formula, space group, functional, formation energy per atom [eV per atom]
AgRu₂W, Ama2, MACE-MPA-0 (machine-learned potential), 0.33
AlIn₅P₄As₂, P3m1, DFT-HSE06, -0.38